Computed values

r²SCAN ΔSCF predicts that a zinc monovacancy paired with a zinc monovacancy in cubic zinc selenide (charge -2, atom: Se with 1 Se at 2.44 Å and 2 Zn at 2.49 Å, 1.9 Å from the defect) (remark: such values missed their lab check, which had only other elements) has an initial-state part of the Se 3d shift (relative to the perfect crystal) of 0.02 eV.